Simulation summary

We ran LDA on hexagonal B4CaNb (space group P6/mmm, No. 191) and found that its volume per atom is 10 Å3/atom. We ran GGA-PBEsol on cubic Ba2MnNbO6 (space group Fm-3m, No. 225) (remark: not the ground state) and found that its volume per atom is 13 Å3/atom. We ran rVV10 on orthorhombic S4Se4TaW3 (space group Imm2, No. 44) and found that its volume per atom is 20 Å3/atom. When monoclinic ordered SnS0.75Te0.25 (space group C2/m, No. 12) is calculated with r²SCAN, the volume per atom is 26 Å3/atom. We ran GGA-PBEsol on V4MnRu (space group P4/mmm) and found that its volume per atom is 12 Å3/atom. When hexagonal Pt2SnY (space group P63/mmc, No. 194) (uniaxial [1-100] strain of -1.5%) is calculated with r²SCAN, the volume per atom is 20 Å3/atom. We ran GGA-PBEsol on HfGe2Si3N8 (space group Pm) and found that its volume per atom is 12 Å3/atom. When orthorhombic AgCu3V6 (space group Amm2, No. 38) is calculated with GGA-PBEsol, the volume per atom is 13 Å3/atom. When HfMn2P2 (space group I4/mmm) is calculated with r²SCAN, the volume per atom is 13 Å3/atom. When tetragonal Mn3Sc2Ta (space group P4/mmm, No. 123) is calculated with MACE-MPA-0 (machine-learned potential), the volume per atom is 16 Å3/atom. We ran r2SCAN-L on hexagonal AgO2Sc (space group P63/mmc, No. 194) and found that its volume per atom is 14 Å3/atom. We ran r²SCAN on tetragonal O6PPb2Sc (space group P4/mmm, No. 123) and found that its volume per atom is 12 Å3/atom.